Calculated properties

rhombohedral Sb (R-3m), Sn substituting for Sb, 1 in 32 by LDA (remark: doubtful) => average DOS within approximately ±0.4 eV of the Fermi level 0.186 states/eV per atom
Ge2SiN4 (I-42d), O substituting for N, 1 in 16 by PBE+D3 (remark: doubtful: it includes the strain energy of another functional's geometry) => substitution energy -0.6 eV
Ti3VO8 (Cmmm) by PBEsol => maximum spin magnetic moment on a single atom 0.657 Bohr magnetons
SSeZn<sub>2</sub> (No. 156), substitutional Sb impurity at the Se site (SbSe) (site 2 of 4), 8.33% Sb by r2SCAN => computed width of the largest electronic gap close to E<sub>F</sub> 1.216 eV, computed HOMO-LUMO energy gap ΔE<sub>HL</sub> 0.000 eV
O<sub>8</sub>Ti<sub>3</sub>Zr (No. 8), neutral O vacancy (VO) (site 7 of 8), 36-atom cell by vdW-DF-C09 (remark: doubtful) => net μ<sub>spin</sub> per cell 0.314 Bohr magnetons, maximum spin magnetic moment on a single atom 0.134 Bohr magnetons
Mo<sub>3</sub>SSe<sub>5</sub> (No. 8), two-dimensional structure, 1 layer by HSE06@PBE (remark: doubtful) => ionization potential 5.3 eV
LaLuO<sub>7</sub>Zr<sub>2</sub> (No. 74) by PW91 (remark: doubtful: it includes the strain energy of another functional's geometry) => energy of mixing ΔE<sub>mix</sub> (reference states: La<sub>2</sub>Zr<sub>2</sub>O<sub>7</sub> and Lu<sub>2</sub>Zr<sub>2</sub>O<sub>7</sub>, both in space group Fd-3m) 5.868 meV/atom
As<sub>4</sub>C<sub>2</sub>CaSr (No. 47), substitutional Na impurity at the Sr site (NaSr), 1 in 4 by PET-OMat-S (machine-learned potential) => substitution energy 1.6 eV
Ti4CrFe2Ni (R3m), neutral Cr-on-Ni antisite, 32-atom cell by PBE => average outward displacement of the defect's nearest neighbors -0.001 Å, maximum host-atom displacement 0.012 Å
orthorhombic platinum silicide (No. 62), substitutional Co impurity at the Pt site (CoPt), 1 in 16 by PBE => substitution energy 0.1 eV
GeLa<sub>2</sub>Si (No. 38), neutral La vacancy (VLa) (15-fold site), 32-atom cell, from the pure elements by MACE-MPA-0 (machine-learned potential) => formation energy 2.5 eV
Mn<sub>2</sub>SbTe<sub>5</sub>V (No. 156), two-dimensional structure, 2 layers by PBE+D3(BJ) => average DOS within approximately ±0.2 eV of the Fermi level 0.644 states/eV per atom, spin polarisation near the Fermi level 56.41 %, maximum spin magnetic moment on a single atom 4.076 Bohr magnetons
Ge<sub>3</sub>S<sub>2</sub>Se<sub>3</sub>Te, two-dimensional structure by PBE => mean nearest-neighbor separation 2.522 Å, separation of the outermost nuclei along the surface normal 3.449 Å, lattice constant a 3.551 Å, unit cell dimension b 18.96 Å, average distance from Ge to its 6 nearest neighbors 2.581 Å
Ni<sub>2</sub>Pd (No. 164) by PBE (remark: doubtful: it includes the strain energy of another functional's geometry) => E<sub>f</sub> 0.1 eV atom⁻¹
L12 Fe<sub>3</sub>Pt(111), 8.5 Å film by PET-OMat-S (machine-learned potential) => E<sub>surf</sub> 2.0 J/m2
Ge<sub>3</sub>Si (No. 12), substitutional P impurity at the Si site (PSi), 1 in 12 by PBE => computed width of the largest electronic gap close to E<sub>F</sub> 0.315 eV, computed HOMO-LUMO energy gap ΔE<sub>HL</sub> 0.000 eV
GeSi<sub>5</sub>Ta<sub>3</sub>, (001)-oriented slab, about 13 Å thick ({0001} on the underlying hexagonal axes), with Sn for the outermost Si by r2SCAN => workfunction 4.3 eV
HfZrN2 (P4/mmm), (110) surface, 11.3 Å film by PBE => workfunction 2.3 eV
IrPd (R-3m), (10-11) surface, 9.5 Å film by PET-OMat-S (machine-learned potential) => E<sub>surf</sub> 1.8 J/m2
caesium selenide(001) (No. 62), 10.7 Å film by PBEsol => ionization potential 2.8 eV
MgCdTe2 (P-4m2), Sb substituting for Te, 1 in 16 by PBEsol => lattice constant a 4.578 Å, unit-cell edge length c 6.447 Å, ⟨d<sub>NN</sub>⟩ (dopant site, 4-fold coordination) 2.758 Å, relative change in volume per atom -0.013 %
anti-CdI2-type tantalum hemicarbide by PBEsol => lattice constant a 3.097 Å, unit-cell edge length c 4.923 Å, density ρ 15.18 g/cm^3, mean nearest-neighbor separation 2.179 Å, separation of the closest pair of atoms 2.179 Å; vs measured: a = 3.105, c = 4.944 Å (hcp), density 15 g/cm³
zirconium titanate (No. 13), neutral O vacancy (VO) (next to 1 Ti and 2 Zr), 36-atom cell, from the pure elements by PBEsol => formation energy 6.0 eV
GeSi<sub>4</sub> (No. 8) by HSE06 => computed band gap E<sub>g</sub> 1.2 eV; vs measured: Si0.8Ge0.2 (alloy, amorphous): optical gap 1.62 eV (film, hydrogenated (a-Si1-xGex:H), glow discharge)
GeN<sub>4</sub>SiSn (No. 11), neutral N on the Ge site (NGe), 28-atom cell, from the pure elements by SevenNet-l3i5 (machine-learned potential) => formation energy 6.7 eV
Fe<sub>3</sub>Re(0001) (No. 194), 8.1 Å film by PBE => average DOS within approximately ±0.2 eV of the Fermi level 1.181 states/eV per atom, spin polarisation near the Fermi level -1.95 %, maximum spin magnetic moment on a single atom 1.636 Bohr magnetons
Al<sub>5</sub>GaN<sub>6</sub> (No. 157), substitutional C impurity at the N site (CN) (site 2 of 3), 1 in 18 by r2SCAN => lattice constant a 5.410 Å, unit-cell edge length c 5.050 Å, ⟨d<sub>NN</sub>⟩ (dopant site, 4-fold coordination) 1.961 Å, relative change in volume per atom 1.018 %
N<sub>2</sub>OTi<sub>2</sub>(010) (No. 9), 7.7 Å film by LDA => computed band gap E<sub>g</sub> 1.6 eV
alpha-quartz-type beryllium fluoride(0001), 8.7 Å film by HSE06@PBE => computed smallest direct gap 9.455 eV
Bi<sub>3</sub>Pd<sub>2</sub>Pt(11-20) (No. 167), 7.4 Å film by PBEsol (remark: doubtful) => average DOS within approximately ±0.2 eV of the Fermi level 0.690 states/eV per atom
tetragonal zirconium oxysulfide, substitutional Lu impurity at the Zr site (LuZr), 1 in 8 by PBEsol => substitution energy 0.6 eV
L12 FePd<sub>3</sub>(111) (No. 221), 11.0 Å film by CHGNet 0.3.0 (machine-learned potential) => E<sub>surf</sub> 0.9 J/m2